Simulation summary

| Compound | Space group | Case | Method | Remark | γ_surf [J m-2] |
|---|---|---|---|---|---|
| Bi3Sn2Au4(110) | C2/m | t_film = 7.9 Å | vdW-DF-cx | doubtful: it includes the strain energy of another functional's geometry | 0.7 |